Calculated properties

La2PI2 [P-3m1] (r2SCAN structure) was studied in DFT-r2SCAN (remark: without dispersion, so weakly bound layers or chains may lie too far apart), where its (ρ₀λ)_a, constant mean free path equals 25.6 ×10⁻¹⁶ Ω m², its product of bulk resistivity and electron mean free path for current along c, with constant mean free path equals 2040 ×10⁻¹⁶ Ω m² and its constant-mean-free-path ρλ (harmonic mean over the three principal axes) equals 38.1 ×10⁻¹⁶ Ω m².

An In atom (bonded to 5 O; 3.84 Å from the defect) at interstitial H (charge +1; as a hydroxyl; nearest metals Ga at 2.4 Å, Zn at 2.6 Å, Ga at 3.2 Å, In at 3.2 Å and Ga at 3.4 Å) in low-density amorphous structure of InGaZnO4 at 4.75 grams per cubic centimetre was studied in DFT-r2SCAN (remark: not checked against measurements; a learned potential made the glass; includes a lasting rearrangement of the glass; without the cell's charged background, about 0.2 eV higher per unit of positive charge; with the core hole its sign may differ), where its In 1s BE shift (initial state only) vs. mean In BE of the defect-free film equals -0.20 eV and its In 1s binding energy shift in the initial-state approximation, relative to the same atom without the defect equals 0.00 eV.

Within RPBE, an adsorbed platinum cluster of 2 atoms on clean TaC(100) (unreacted with the surface) (remark: the same calculation in r2SCAN+rVV10 missed its lab check) is found to have an energy of the heaped or upright form less the flat-lying form of 1.17 eV.

Within transition-state theory on r²SCAN+rVV10, the reaction MoO2Cl2 → MoO2Cl2* (between the inhibitors) at a full inhibitor layer of aniline (bound by aniline → C6H6N* + ½ H2; 4.5 per nm²) on clean TiN(100) (1.78 nm² cell, gas at 10 Pa) (remark: not checked against measurements; from a constrained structure, not a true saddle; the top may be a constrained point on the way into the layer; with estimated vibrations) is found to have a common logarithm of the rate coefficient for the reverse process (per second) at 400 °C of -12.8 and a log10 γ (γ = reaction probability per collision) at 400 °C of -10.9.

Within rev-vdW-DF2//r²SCAN+rVV10, the reaction HfCp(NMe2)3 → Hf(C5H5)(NMe2)2* + NMe2* (HfCp(NMe2)3 = (cyclopentadienyl)tris(dimethylamido)hafnium) on amorphous WO3, OH coverage 4.1 nm⁻² (native WOx model) (1.46 nm² cell) (remark: r2SCAN+rVV10 missed its lab check on barriers; one patch of a glass that a learned potential made) is found to have a barrier height measured from the adsorbed state of 0.19 eV and an energy of the transition state with respect to the separated reactants of -1.27 eV.

Within PBEsol on rescaled r²SCAN geometries, an unsupported (111) film with a thickness of 1.07 nm, made of NiAl [Pm-3m] (13 atomic layers, both faces Al-terminated, 300 K, current along [1-21]) (remark: not checked against measurements) is found to have a Sharvin conductance per unit width with EF shifted by -0.2 eV of 11.1 G₀/nm, a Sharvin conductance per unit width with EF shifted by -0.1 eV of 10.3 G₀/nm, a Sharvin conductance per unit width with EF shifted by +0.1 eV of 10.6 G₀/nm and a Sharvin conductance per unit width with EF shifted by +0.2 eV of 11.7 G₀/nm.

Within ωB97M-V//PBE0-D3(BJ), the gas-phase reaction Sn(hmds)2 + HF → SnF(hmds) + SiMe3(NHSiMe3) (hmds: bis(trimethylsilyl)amido) (remark: not checked against measurements) is found to have a reaction enthalpy at 298 K of -78.6 kJ mol⁻¹, a Gibbs energy change on reaction at 298 K and 1 bar of -104 kJ mol⁻¹, a Gibbs energy change on reaction at 500 K and 1 bar of -123 kJ mol⁻¹ and a Gibbs energy change on reaction at 700 K and 1 bar of -141 kJ mol⁻¹.

Within HSE06-D3(BJ)//r²SCAN+rVV10, the reaction Ga* + 3 F* + 2 Sn(acac)2(g) → Ga vacancy + GaF(acac)2(g) + 2 SnF(acac)(g) at a top Ga atom (originally bonded to 5 F) on fivefold site of GaF3(01-12) (2.01 nm² cell) (remark: r2SCAN+rVV10 missed its lab check on which materials etch) is found to have a ΔE_overall per atom removed of 2.71 eV.

Within ωB97M-V//PBE0-D3(BJ), the gas-phase reaction SiMe(NMe2)3 → SiMe(NMe2)2 + NMe2 (remark: not checked against measurements) is found to have a bond strength as the dissociation enthalpy at T = 298 K of 416.4 kJ mol⁻¹, a Gibbs energy change on reaction at 298 K and 1 bar of 355 kJ mol⁻¹, a Gibbs energy change on reaction at 500 K and 1 bar of 312 kJ mol⁻¹ and a Gibbs energy change on reaction at 700 K and 1 bar of 270 kJ mol⁻¹.

Within r²SCAN+rVV10, tetragonal HfO2:Al,Nb (P42/nmc, 6.25% Al and 6.25% Nb relative to all cations) (clamped to the polar phase's (001) plane at 0% biaxial strain, in its own lowest orientation, one quasi-random Hf28Al2Nb2O64 cell) (remark: not checked against measurements; the tetragonal cell is distorted, and is tetragonal only on average) is found to have an average high-frequency dielectric constant ε∞ of 4.70.

Within r²SCAN-D4//ωB97X-D3(BJ), dissociative ionization of gaseous RuI(CO) to RuI⁺ + CO + 2e⁻ by electron impact (remark: not checked against measurements; a ground state's spin is unsure) is found to have a minimum energy thermochemically required for the reaction at 0 K of 9.91 eV.

A Ti atom (bonded to 1 O at 1.96 Å and 5 N at 2.07 to 2.16 Å; 2.0 Å from the defect's centre; in the electrode's outer plane) at an O vacancy (2.0 Å into the monoclinic HfO2(010) from the electrode's outer plane) in a stack of monoclinic HfO2(010) sandwiched between TiN(001) electrodes with an excess of 3.7 O atoms/nm² was studied in LAK ΔSCF on r²SCAN geometries (remark: atoms' shifts narrowly missed their lab check; one small model of the interface; includes a wider rearrangement of the stack; atoms move off their sites; the defect has rebonded away from its first site), where its Ti 2p core-level shift relative to the same atom in the defect-free structure equals -0.21 eV.

Within transition-state theory on HSE06//r²SCAN+rVV10 with r²SCAN+rVV10's prefactor, a single Pt adatom on bare α-Al2O3(0001) (remark: the same calculation in r2SCAN+rVV10 missed its lab check on barriers) is found to have a per-path rate constant for hopping in the lowest-barrier direction at 25 °C of 880 s⁻¹, a per-path rate constant for hopping in the lowest-barrier direction at 100 °C of 68000 s⁻¹, a per-path rate constant for hopping in the lowest-barrier direction at 250 °C of 9.9e+06 s⁻¹ and a per-path rate constant for hopping in the lowest-barrier direction at 400 °C of 1.5e+08 s⁻¹.

A Ga atom (bonded to 5 O at 1.89 to 2.05 Å) in amorphous In-Ga oxide (In:Ga = 1:5) (defect-free, quenched sample 1) was studied in r²SCAN with semicore states (remark: such values missed their lab check; a learned potential made the glass), where its ⁷¹Ga NMR quadrupolar coupling parameter C_Q equals 17.1 MHz.

A surface Al atom (bonded to 6 Ru and 3 Al, and to O of the adsorbate; level with the adsorbate-free surface's top heavy atom; one of 2 alike) beside intact adsorbed acetone on clean RuAl(110) (coverage 1.00 per nm²) was studied in r²SCAN on r²SCAN+rVV10 geometries, where its Bader charge on Al in the ground state equals 1.86 e and its QTAIM charge of Al in the presence of the core hole, including the hole's charge equals 0.64 e.

Within rev-vdW-DF2, the surface reaction HCO_ads → CO_ads + H_ads on single-crystal Rh(111) (remark: not checked against measurements) is found to have a reaction energy at infinite separation of the adsorbed species of -1.08 eV.